BaCuCrAs2 (100) surface (space group I-4m2), 4.1 Å film
functional: MVS
E_vac − EF: 4.4 eV

Y2Co4Si3P (space group P4mm), Ni on the Co site (next to 4 Si), 1 in 16
functional: PBEsol
remark: doubtful
total magnetization of the cell: 1.996 μ_B

Li3AlGa2O6 (space group C2/m), neutral Al-on-Ga antisite, 36-atom cell
functional: GW (G0W0 from PBEsol)
calculated largest energy gap near the Fermi level: 7.018 eV
calculated gap between the highest occupied and lowest unoccupied levels: 7.018 eV

RuNi4Al5 (space group P4/mmm)
functional: r2SCAN
unit cell dimension a: 2.918 Å
unit-cell parameter c: 14.21 Å

beta-Mn-type Mo3Al2C, Mn on the Mo site, 1 in 12
functional: rev-vdW-DF2
remark: doubtful: it includes the strain energy of another functional's geometry
ΔE_sub: 0.0 eV

Au3Bi3In2 (space group Pmmm)
functional: PET-OMat-S (machine-learned potential)
mean atomic volume: 25 Å3/atom

RuIr3 (space group Pm-3m)
functional: PET-MAD-S 1.6 (machine-learned potential)
formation energy per atom: 0.0 eV/atom

La3AgAl3Ge2 (space group P31m), neutral Ge vacancy, 27-atom cell
functional: PBEsol
average DOS within approximately ±0.4 eV of the Fermi level: 0.516 states/eV per atom

Sc4InBiN2 (space group P-6m2), (11-20) surface, 4.9 Å film
functional: HSE06
E_vac − EF: 3.5 eV

Hf2TaS2Se4 (space group P3m1), neutral Ta-on-Hf antisite (next to 3 S and 3 Se), 36-atom cell, from the pure elements
functional: rev-vdW-DF2
remark: doubtful: it includes the strain energy of another functional's geometry
energy of formation: 1.9 eV

Fe6PdPt (space group P4/mmm)
functional: PBEsol
average DOS within approximately ±0.4 eV of the Fermi level: 1.190 states/eV per atom
DOS spin polarization near EF: -38.21 %
maximum local spin moment: 2.632 μ_B
orbital moment of the most magnetic element: 0.071 μ_B
ΔH_mix relative to Fe3Pt (Pm-3m) and Fe3Pd (Pm-3m): -1.037 meV per atom

Y2TaNbSi2 (space group P-4m2), neutral Ta self-interstitial, 24-atom cell, from the pure elements
functional: r2SCAN+D3(BJ)+SOC
remark: doubtful: it includes the strain energy of another functional's geometry
energy of formation: 4.4 eV

Mg3Au2In4 (space group C2/m)
functional: HSE06
calculated band gap: 0.0 eV

SnSi8C (010) surface (space group Cm), 5.6 Å film
functional: r2SCAN
E_vac − EF: 4.8 eV

Li4OBr2 (space group I4/mmm), Pt substituting for Li (10-fold site), 1 in 36
functional: DD-RSH-CAM
calculated gap between the highest occupied and lowest unoccupied levels: 3.861 eV
total magnetization of the cell: 1 μ_B
maximum local spin moment: 0.628 μ_B

V2MoB6 (space group P6/mmm), neutral Mo vacancy, 54-atom cell, from the pure elements
functional: r2SCAN-L
remark: doubtful: it includes the strain energy of another functional's geometry
energy of formation: 0.0 eV

MgCd3S3Se (space group P3m1), neutral S vacancy (site 1 of 3), 32-atom cell
functional: HSE06
calculated largest energy gap near the Fermi level: 2.129 eV
calculated gap between the highest occupied and lowest unoccupied levels: 2.129 eV

beta-moly disilicide, Au on the Si site, 1 in 18
functional: rev-vdW-DF2
calculated gap between the highest occupied and lowest unoccupied levels: 0.000 eV

In2NP (space group Pmm2), neutral In vacancy (next to 4 P), 24-atom cell
functional: r2SCAN
mean radial displacement of the defect's first coordination shell (positive outward): -0.794 Å
largest displacement magnitude among host-lattice atoms: 2.314 Å

LaCo2 (space group Fd-3m), Al on the Co site, 1 in 16
functional: r2SCAN
remark: doubtful: it includes the strain energy of another functional's geometry
ΔE_sub: -0.6 eV

CaYAgCu (space group F-43m), neutral Ca vacancy, 32-atom cell
functional: r2SCAN+SOC
average DOS within approximately ±0.4 eV of the Fermi level: 0.706 states/eV per atom

Pt8CuAg3 (space group P-4m2)
functional: EAM (force field)
remark: doubtful: the cell and its end members may not have kept one structure
ΔH_mix relative to Pt2Ag (Fd-3m) and Pt2Cu (Fd-3m): 3.551 meV per atom

W2Mo8Cr (100) surface (space group C2/m), 7.6 Å film
functional: BEEF-vdW
remark: doubtful: it includes the strain energy of another functional's geometry
surface energy σ: 3.6 J m⁻²

hafnium tungstate (HfW2O8) (space group P-3m1), two-dimensional (2D) nanosheet, 1 layer
functional: rev-vdW-DF2
electron affinity (EA): 5.3 eV